Q: What does DFT-r2SCAN give for an In atom (bonded to 6 O; 2.37 Å from the defect) at an O vacancy (charge 0; the missing O was bonded to 1 In, 1 Ga and 2 Zn; nearest metals Zn at 1.7 Å, Zn at 1.7 Å, Ga at 1.7 Å, In at 2.4 Å and In at 3.4 Å) in a-InGaZnO4 (cooling rate 270 K/ps) (remark: not checked against measurements; a learned potential made the glass; includes a lasting rearrangement of the glass; with the core hole its sign may differ)?
A: The In 1s binding energy shift without final-state effects, relative to the In average in the defect-free film is 0.07 eV and the defect-induced initial-state shift in the In 1s binding energy of the same atom is -0.14 eV.